Calculated properties

Formula  Symmetry  Case  Method  Computed band gap [eV]
CuIrTi4  -  (110) surface slab, thickness ≈ 8 Å, Li substituted for the outermost Cu  HISS  0.00
ordered GeS0.5Te0.5  Pmc21, no. 26  freestanding sheet, number of layers: 2  HISS  1.31